We ran DD-PBE0 on interstitial O in amorphous In-Ga-Zn-O with an In:Ga:Zn atomic ratio of 1:3:2 (at a site where it rests at charge 0 as a peroxide ion, with O bonded to Zn at 1.98 Å, Zn at 2.07 Å, and O bonded to Ga at 1.85 Å, Ga at 2.13 Å, Fermi level at the conduction band minimum, against ½O2) (remark: a learned potential made the glass; not checked against measurements, and a related check on crystals missed; one site in one model; includes a lasting rearrangement of the glass) and found that its formation energy of the defect in the -2 charge state is -2.31 eV.
When atomic P on Ru(0001) is calculated with r2SCAN+rVV10//rev-vdW-DF2 (remark: the same calculation in rev-vdW-DF2 missed its lab check), the formation energy ΔE<sub>f</sub> with respect to gaseous PH<sub>3</sub> and H<sub>2</sub> is -2.41 eV.
When adsorbed HCO on Ir(111) with preadsorbed O at 7.8 atoms/nm² (cell cross-section 1.03 nm^2) is calculated with rev-vdW-DF2 (remark: this method missed its lab check on clean surfaces), the reaction energy to form it from the gases CH<sub>4</sub>, H<sub>2</sub>O and H<sub>2</sub> is 2.00 eV and the change in adsorption energy relative to the clean surface (positive = weaker binding) is 0.86 eV.
We ran rev-vdW-DF2 on Ti(cyclo[CCHCHCHCHCH]) adsorbed on Si-terminated C54-TiSi2(111) (remark: this method missed its lab check) and found that its formation energy referenced to solid Ti and gas-phase CH<sub>4</sub> and H<sub>2</sub> is 4.92 eV.
We ran r2SCAN on a peroxide O-O dimer (self-trapped holes, defect charge +2) in amorphous In-Ga-O (3:1 In:Ga) (on atoms up to a few Å from a valence-band-edge O atom initially bound to Ga at 1.81 Å and to In at 2.08 and 2.09 Å, Fermi energy at the conduction band edge, with respect to the perfect film) (remark: a learned potential made the glass; not checked against measurements, and a related check on crystals missed; one site in one model) and found that its formation energy of the defect in the +2 charge state is 2.40 eV.
When adsorbed H atom on N(CH<sub>3</sub>)<sub>2</sub>-precovered Mo(110), N(CH<sub>3</sub>)<sub>2</sub> precoverage 2.7 × 10¹⁴ cm⁻² (cell cross-section 1.12 nm^2) is calculated with optB88-vdW//rev-vdW-DF2 (remark: the same calculation in rev-vdW-DF2 missed its lab check on clean surfaces), the energy of formation from H<sub>2</sub>(g) is -0.72 eV and the change in adsorption energy relative to the clean surface (positive = weaker binding) is -0.05 eV.
We ran HSE06 (relaxed in HSE06) on amorphous indium gallium oxide (In:Ga = 1:1 in atomic ratio) with interstitial oxygen (site that forms a peroxide in charge state 0, with one O bonded to Ga at 2.00 Å and In at 2.16 Å and the other to In at 2.22, 2.34 and 2.53 Å, E<sub>F</sub> at the CBM, relative to ½O<sub>2</sub>) (remark: a learned potential made the glass; not checked against measurements, and a related check on crystals missed; one site in one model) and found that its formation energy of the defect in the 0 charge state is 1.07 eV, its formation energy of the defect in the -1 charge state is 0.57 eV and its formation energy of the defect in the -2 charge state is -0.79 eV.
When interstitial O<sub>2</sub> in amorphous In-Zn-O (In:Zn = 1:3) (at the edge of a void, where it stays an S = 1 O<sub>2</sub> molecule at net charge 0, neither O attached to a metal, electron chemical potential at the CBM, O<sub>2</sub> gas reservoir) is calculated with HSE06 (remark: a learned potential made the glass; not checked against measurements, and a related check on crystals missed; without dispersion; one site in one model), the formation energy of the defect in the 0 charge state is 1.39 eV, the formation energy of the defect in the -1 charge state is 1.09 eV and the formation energy of the defect in the -2 charge state is 0.72 eV.
When SiH<sub>2</sub>Cl on Si-terminated CoSi<sub>2</sub>(111) with 16.1 preadsorbed Si atoms per nm² (cell cross-section 1.12 nm^2) is calculated with r2SCAN+rVV10//rev-vdW-DF2 (remark: the same calculation in rev-vdW-DF2 missed its lab check on clean surfaces), the reaction energy to form it from the gases SiH<sub>4</sub>, HCl and H<sub>2</sub> is -1.62 eV and the change in adsorption energy relative to the clean surface (positive = weaker binding) is 0.27 eV.
We ran r2SCAN on the Cu adatom on fcc Cu(111) (in a larger cell of 150 sites, ideal cut) (remark: not checked against measurements) and found that its formation energy, with the bulk as the reference state is 0.89 eV.
We ran optB88-vdW//rev-vdW-DF2 on adsorbed Al(CH<sub>3</sub>)Cl on Rh(111) (remark: the same calculation in rev-vdW-DF2 missed its lab check; some starts fell apart, so it may be short-lived) and found that its E<sub>f</sub> (vs. Al(s), CH<sub>4</sub>(g), HCl(g), H<sub>2</sub>(g)) is -2.66 eV.
We ran rev-vdW-DF2 on AlCl₂ adsorbate on the aluminum-terminated (001) face of θ-CuAl₂ (remark: this method missed its lab check) and found that its formation energy referenced to solid Al and gas-phase HCl and H<sub>2</sub> is -3.14 eV.
When one F atom replacing one O atom in amorphous Ga-Zn oxide (Ga:Zn atomic ratio 1:1) (where the host O had bonds of 1.80 Å to Ga and 1.85 and 1.96 Å to Zn, Fermi level at the bottom of the conduction band, with respect to 1/2 F<sub>2</sub> and 1/2 O<sub>2</sub>) is calculated with r2SCAN (remark: a learned potential made the glass; not checked against measurements; one site in one model; the ion has left its site, so it's more like an interstitial near a neutral vacancy), the formation energy of the defect in the -1 charge state is 0.18 eV.
When a V_O filled by two H in amorphous In-Ga-Zn-O, In:Ga:Zn = 2:1:1 (site-averaged, E<sub>F</sub> at the CBM, relative to ½O<sub>2</sub> and ½H<sub>2</sub>) is calculated with HSE06 (relaxed in HSE06) (remark: a learned potential made the glass; not checked against measurements), the formation energy of the defect in the +2 charge state is 2.74 eV and the formation energy of the defect in the 0 charge state is 3.96 eV.
We ran HSE06 (relaxed in HSE06) on interstitial O<sub>2</sub> in amorphous In-Zn-O (In:Zn = 5:1) (at the edge of a void, where it stays an S = 1 O<sub>2</sub> molecule at net charge 0, neither O attached to a metal, electron chemical potential at the CBM, O<sub>2</sub> gas reservoir) (remark: a learned potential made the glass; not checked against measurements, and a related check on crystals missed; without dispersion; one site in one model) and found that its formation energy of the defect in the 0 charge state is 0.65 eV and its formation energy of the defect in the -1 charge state is 0.61 eV.
We ran HISS on a substitutional fluorine impurity (F_O) in amorphous In-Ga-Zn-O of composition In:Ga:Zn = 3:2:1 (on O site, pre-defect bond distances 2.00 Å to Ga and 2.15/2.17/2.23 Å to In, E<sub>C</sub> − E<sub>F</sub> = 0, w.r.t. ½F<sub>2</sub> and ½O<sub>2</sub>) (remark: a learned potential made the glass; not checked against measurements; one site in one model) and found that its formation energy of the defect in the +1 charge state is -0.89 eV.